First-principles data

Formula	System	Method	Remark	A(¹¹⁹Sn) principal value (smallest in magnitude) [MHz]	A(¹¹⁹Sn) principal value (middle in magnitude) [MHz]	A(¹¹⁹Sn) principal value (largest in magnitude) [MHz]
rutile tin dioxide	substitutional titanium impurity at the tin site, charge +1, spin 1/2, about C2v symmetry, nucleus: Sn with 6 O at 2.05 to 2.09 Å, 4.83 Å from the atom with the most spin, mean of 4 alike	HSE06 hybrid DFT	the isotropic part lacks core polarization	12.2	14.2	14.3